Simulation summary

At the PBE0-D3(BJ) level, gaseous Pd(guan)2 (guan: N,N'-diisopropyl-2-dimethylamidoguanidinato) shows a shortest Pd-N distance, centre to ligand of 2.050 Å, a max. Pd-N bond length (central atom to ligand) of 2.069 Å, an IAO net atomic charge on the central palladium atom of 0.67 e and a Bader charge of the central Pd atom of 0.72 e.
According to PBE0-D3(BJ), gaseous Pd(iPr-fmd)2 (iPr-fmd: N,N'-diisopropylformamidinato) has a shortest Pd-N distance, centre to ligand of 2.044 Å, a max. Pd-N bond length (central atom to ligand) of 2.076 Å, an IAO net atomic charge on the central palladium atom of 0.66 e and a Bader charge of the central Pd atom of 0.74 e.